We ran r²SCAN on Al2CS (R3m, no. 160) and found that its calculated widest gap near the Fermi level is 1.212 eV and its calculated gap between filled and empty levels is 1.212 eV.

When AsSbS3 (amorphous) is measured, the optical gap is 1.93 eV (film, 298 K, indirect allowed Tauc fit, as-prepared, optical transmission). When a neutral S-on-As antisite in AsSbS3 (C2/m) (30-atom cell) is calculated with r²SCAN+D3(BJ), the calculated widest gap near the Fermi level is 0.614 eV and the calculated gap between filled and empty levels is 0.000 eV.

We ran HSE on the point defect Ru_Os^× in OsRuAl4 (C2/m, no. 12) (36-site supercell) and found that its calculated widest gap near the Fermi level is 0.638 eV and its calculated gap between filled and empty levels is 0.638 eV.

When MgAl2S2Se2 (R-3m, no. 166) (biaxially strained by -2.4% in the ordered crystal's own (0001) plane) is calculated with DFT-LDA, the calculated widest gap near the Fermi level is 2.143 eV and the calculated gap between filled and empty levels is 2.143 eV.